Simulation summary

Q: What does r²SCAN+SOC give for Ta2MoN3 (R32) (+2% strain along the [0001] axis, no transverse cell relaxation)?
A: The DOS within ~0.2 eV of E_F is 0.382 states/eV per atom, the E_strained − E_unstrained is 10.01 meV atom⁻¹ and the σ_uniaxial (tensile > 0) is 15.02 GPa.

Task: estimate the HSE06 result for NbW (Fd-3m) (-3% uniaxial strain along [001]).
Answer: DOS within ~0.2 eV of E_F 0.558 states/eV per atom, Fermi-surface average of v_F 8.213 10⁵ m/s, E_strained − E_unstrained 16.44 meV atom⁻¹ and σ_uniaxial (tensile > 0) -10.39 GPa

Q: What does LDA give for ordered Sn0.5Ge0.5 (R-3m) (-1% isotropic strain within the (0001) plane)?
A: The DOS within ~0.2 eV of E_F is 0.180 states/eV per atom and the Fermi-surface average of v_F is 5.635 10⁵ m/s.

Q: What does r²SCAN+rVV10 give for RuPdAs (F-43m)?
A: The DOS within ~0.2 eV of E_F is 0.439 states/eV per atom and the Fermi-surface average of v_F is 6.542 10⁵ m/s.

Q: What does r²SCAN-L give for Mg3Ca (Fm-3m) (lattice parameters set to Mg3La values)?
A: The DOS within ~0.2 eV of E_F is 0.564 states/eV per atom and the Fermi-surface average of v_F is 6.366 10⁵ m/s.

Task: estimate the HSE06 result for W2N (Pnnm).
Answer: DOS within ~0.2 eV of E_F 0.437 states/eV per atom

Q: What does r2SCAN give for TiPt5P (P4/mmm) (+2.25% shear strain between [110] and [001])?
A: The DOS within ~0.2 eV of E_F is 0.567 states/eV per atom, the E_strained − E_unstrained is 1.389 meV atom⁻¹ and the tangential stress is 1.302 GPa.

Task: estimate the HSE12 result for TiO (P-62m) (+3% biaxial strain in the (0001) plane).
Answer: DOS within ~0.2 eV of E_F 0.066 states/eV per atom, E_strained − E_unstrained 26.94 meV atom⁻¹ and mean in-plane stress σ_∥ (positive = tensile) 13.84 GPa

Q: What does r²SCAN+SOC give for Mg3Ir2RhSn3 (P-62m) (lattice parameters set to Mg3Ir2RhGa3 values)?
A: The DOS within ~0.2 eV of E_F is 0.363 states/eV per atom.

Task: estimate the BEEF-vdW result for Sc2RuIr (P4/mmm) (remark: doubtful).
Answer: DOS within ~0.2 eV of E_F 0.481 states/eV per atom and Fermi-surface average of v_F 5.951 10⁵ m/s

Q: What does HSE06 give for ordered In0.25Ga0.5Al0.25Sb (C2/m)?
A: The DOS within ~0.2 eV of E_F is 0.416 states/eV per atom.

Q: What does PBEsol give for SrMg2Sn2 (I4/mmm)?
A: The DOS within ~0.2 eV of E_F is 0.418 states/eV per atom, the elastic stiffness c11 is 35.00 GPa, the elastic stiffness c12 is 35.92 GPa, the elastic stiffness c13 is 34.84 GPa, the elastic stiffness c33 is 47.73 GPa and the elastic stiffness c44 is 0.84 GPa.